[LDA on r²SCAN+rVV10 geometries] a free-standing (0001) film of 6 cation layers cut from hexagonal (P-3m1) La2O3, indexed on a 3.9 × 3.9 × 6.1 Å cell, 2×2 cell, bare, doped with 2 N for O and 1 O vacancy per 53 Å² cell, dopants in the second cation layer (remark: not checked against measurements): solution energy (taking up NH3 and giving off H2O) = 3.836 eV per N, change on doping in the vacuum-level step (face near the dopants minus far face) = -0.42 eV
[one-shot HSE06 on r²SCAN+rVV10 orbitals and geometries] free-standing rutile (P42/mnm) TiO2(110) slab with 6 cation layers, 2×1 cell, bare, doped with 1 N for O and 1 F for O per 38 Å² cell, dopants in the middle layers (remark: not checked against measurements): solution energy (taking up HF and NH3 and giving off H2O) = 1.453 eV per N
[r²SCAN+rVV10] free-standing (-111) slab of monoclinic (P21/c) HfO2 with 6 cation layers, with 2 H2O taken up on each face, doped with 2 N for O and 1 O vacancy per 44 Å² cell, dopants in the outermost cation layer (remark: not checked against measurements): solution energy (taking up NH3 and giving off H2O) = 1.209 eV per N
[r²SCAN on r²SCAN+rVV10 geometries] free-standing (001) slab of monoclinic (P21/c) ZrO2 with 6 cation layers, 2×1 cell, bare, doped with 1 N for O and 1 F for O per 54 Å² cell, dopants in the middle layers (remark: not checked against measurements): solution energy (taking up HF and NH3 and giving off H2O) = 1.825 eV per N, magnitude of the change on doping in the vacuum-level step = 0.12 eV